formula	system	functional	remark	reaction energy of the ligand's uptake [eV]
(001)-oriented CuCl2 surface	reaction Cu* + DME(g) → Cu(DME)* (DME = 1,2-dimethoxyethane) at a top Cu atom (originally bonded to 4 Cl), A = 1.67 nm² per surface cell	HSE06-D3(BJ)//r2SCAN+rVV10	not checked against measurements; a lower magnetic state may exist; a state may be metastable	0.27
(100)-oriented HfF4 surface	reaction Hf* + F* + Si(CH3)3(OCH3)(g) → Hf(OCH3)* + SiF(CH3)3(g) at a top Hf atom (originally bonded to 6 F), A = 1.52 nm² per surface cell	ωB97M-V//r2SCAN+rVV10	not checked against measurements	-0.58